Simulation summary

r2SCAN+rVV10 on rescaled PBEsol geometries gives adsorbed atomic F on the (110) surface of RuAl (space group Pm-3m) (bulk-terminated (5 4 -1) vicinal surface with [1-11] steps and 10.9 Å wide terraces, F in a step site with 10.3 Å of step per F, coordinated to 1 Al and 1 Ru of the step edge) (remark: not checked against measurements; run without spin, though a magnetic state may lie lower) an energy relative to its best terrace site (the lower of its 2 distinct values) of -0.75 eV and an energy relative to its best terrace site (the higher of its 2 distinct values) of -0.67 eV.